Calculated properties

SG4 run on Sn2MgAs2(11-20) (space group R-3m, no. 166), 8.1 Å thick film finished: electronic DOS in a window of about ±0.2 eV centered on the Fermi energy = 0.168 states/eV per atom
MS-B86bl run on SnHfSSe3 (space group Pm, no. 6), 2D form, number of layers: 2 finished: electronic DOS in a window of about ±0.2 eV centered on the Fermi energy = 0.134 states/eV per atom
r²SCAN+SOC run on SrIr2Ge2 (space group I4/mmm), (100) surface, 4.2 Å film (remark: doubtful) finished: electronic DOS in a window of about ±0.2 eV centered on the Fermi energy = 0.564 states/eV per atom
r2SCAN meta-GGA run on VTa2NbC4 (space group R-3m), (11-20) surface, 6.2 Å film finished: electronic DOS in a window of about ±0.2 eV centered on the Fermi energy = 0.464 states/eV per atom
SCAN+rVV10 run on Al6Cu2CoRu(11-20) (space group P3m1, no. 156), 8.2 Å thick film finished: electronic DOS in a window of about ±0.2 eV centered on the Fermi energy = 0.467 states/eV per atom
rMS-RPBEl run on Ta2Mo (space group I4/mmm), (110) surface, 9.1 Å film finished: electronic DOS in a window of about ±0.2 eV centered on the Fermi energy = 0.838 states/eV per atom
HSEsol run on V3TiC2P2(11-20) (space group P3m1, no. 156), 6.1 Å thick film finished: electronic DOS in a window of about ±0.2 eV centered on the Fermi energy = 0.351 states/eV per atom
DFT-LDA run on TiRuFeAl (space group F-43m), (110) surface, 6.3 Å film finished: electronic DOS in a window of about ±0.2 eV centered on the Fermi energy = 0.990 states/eV per atom, spin polarization around the Fermi energy = -36.75 %, highest spin magnetic moment among all atomic sites = 1.702 Bohr magnetons
r²SCAN+SOC run on Ir3V(311) (space group Pm-3m, no. 221), 6.9 Å thick film finished: electronic DOS in a window of about ±0.2 eV centered on the Fermi energy = 0.974 states/eV per atom
HSE06 hybrid DFT run on CuZrGe(001) (space group Pnma, no. 62), 7.3 Å thick film finished: electronic DOS in a window of about ±0.2 eV centered on the Fermi energy = 0.516 states/eV per atom
DFT (PBEsol) run on Au3In3Sn (space group R-3), (11-20) surface, 8.2 Å film (remark: doubtful) finished: electronic DOS in a window of about ±0.2 eV centered on the Fermi energy = 0.355 states/eV per atom
DFT (PBEsol) run on HgSbAs(11-20) (space group P3m1, no. 156), 21.8 Å thick film finished: electronic DOS in a window of about ±0.2 eV centered on the Fermi energy = 0.274 states/eV per atom
MS-PBEl run on YLaS2(11-20) (space group R-3m, no. 166), 7.9 Å thick film finished: electronic DOS in a window of about ±0.2 eV centered on the Fermi energy = 0.560 states/eV per atom
HSE06 hybrid DFT run on InSrN, thin (100)-oriented layer, roughly 10 angstroms thick, using the ordered phase's crystallographic axes, outermost indium atoms replaced by thallium finished: electronic DOS in a window of about ±0.2 eV centered on the Fermi energy = 0.238 states/eV per atom
r2SCAN meta-GGA run on Mg2LaAu4Zn (space group R-3m), (10-10) surface, 3.9 Å film finished: electronic DOS in a window of about ±0.2 eV centered on the Fermi energy = 0.434 states/eV per atom
DFT (PBEsol) run on Pt2Pd8Sn (space group C2/m), (001) surface, 17.8 Å film finished: electronic DOS in a window of about ±0.2 eV centered on the Fermi energy = 1.375 states/eV per atom
r²SCAN+SOC run on AgAuZr2(110) (space group P4/mmm, no. 123), 6.5 Å thick film finished: electronic DOS in a window of about ±0.2 eV centered on the Fermi energy = 0.977 states/eV per atom
DFT-LDA run on rock-salt neptunium monoselenide(110), 10.1 Å thick film finished: electronic DOS in a window of about ±0.2 eV centered on the Fermi energy = 4.340 states/eV per atom, spin polarization around the Fermi energy = 85.76 %, highest spin magnetic moment among all atomic sites = 4.142 Bohr magnetons
PBEsol+SOC run on AgHf, thin (001)-oriented layer, ca. 13 Å thick, outermost hafnium exchanged for tantalum finished: electronic DOS in a window of about ±0.2 eV centered on the Fermi energy = 0.942 states/eV per atom
HISS run on AlCuAg2Sc4(11-20) (space group R-3m, no. 166), 11.8 Å thick film finished: electronic DOS in a window of about ±0.2 eV centered on the Fermi energy = 0.636 states/eV per atom
DFT-LDA run on full-Heusler AlMn2Ti (remark: doubtful) finished: electronic DOS in a window of about ±0.2 eV centered on the Fermi energy = 0.581 states/eV per atom, mean Fermi velocity ⟨vF⟩ = 1.772 10⁵ m/s, spin polarization around the Fermi energy = -69.55 %, highest spin magnetic moment among all atomic sites = 2.030 Bohr magnetons
DFT (PBEsol) run on PtCu8 (space group I4/mmm) finished: electronic DOS in a window of about ±0.2 eV centered on the Fermi energy = 0.298 states/eV per atom
DFT-LDA run on Zn4NiZr5(101) (space group P4/mmm, no. 123), 9.6 Å thick film finished: electronic DOS in a window of about ±0.2 eV centered on the Fermi energy = 0.998 states/eV per atom
DFT (PBEsol) run on RhAgTe4 (space group P2/m), (100) surface, 15.4 Å film finished: electronic DOS in a window of about ±0.2 eV centered on the Fermi energy = 0.419 states/eV per atom
DFT (PBEsol) run on Ti2CoSe4 (space group C2/m, no. 12) finished: electronic DOS in a window of about ±0.2 eV centered on the Fermi energy = 0.602 states/eV per atom, spin polarization around the Fermi energy = -12.70 %, highest spin magnetic moment among all atomic sites = 0.349 Bohr magnetons
r2SCAN meta-GGA run on PtCo(001) (space group P4/nmm, no. 129), 14.4 Å thick film finished: electronic DOS in a window of about ±0.2 eV centered on the Fermi energy = 0.837 states/eV per atom, spin polarization around the Fermi energy = -62.12 %, highest spin magnetic moment among all atomic sites = 2.177 Bohr magnetons
HSE06 hybrid DFT run on Sc3NiZn2 (space group P4/mmm), (110) surface, 9.1 Å film finished: electronic DOS in a window of about ±0.2 eV centered on the Fermi energy = 0.614 states/eV per atom
DFT (PBEsol) run on Rh4Ir5(100) (space group I4/mmm, no. 139), 12.1 Å thick film finished: electronic DOS in a window of about ±0.2 eV centered on the Fermi energy = 1.239 states/eV per atom
r2SCAN meta-GGA run on AlMo4Nb5(101) (space group P4/mmm, no. 123), 9.5 Å thick film finished: electronic DOS in a window of about ±0.2 eV centered on the Fermi energy = 0.926 states/eV per atom
HSE12s run on ZnPd2Fe(110) (space group P4/mmm, no. 123), 3.9 Å thick film finished: electronic DOS in a window of about ±0.2 eV centered on the Fermi energy = 0.348 states/eV per atom, spin polarization around the Fermi energy = -20.18 %, highest spin magnetic moment among all atomic sites = 3.636 Bohr magnetons
DFT (PBEsol) run on Cu2EuSi2 (space group I4/mmm, no. 139) finished: electronic DOS in a window of about ±0.2 eV centered on the Fermi energy = 1.336 states/eV per atom, spin polarization around the Fermi energy = 76.27 %, highest spin magnetic moment among all atomic sites = 6.393 Bohr magnetons
HSE06 hybrid DFT run on V3Ti2Si4(100) (space group P21/c, no. 14), 12.1 Å thick film finished: electronic DOS in a window of about ±0.2 eV centered on the Fermi energy = 0.302 states/eV per atom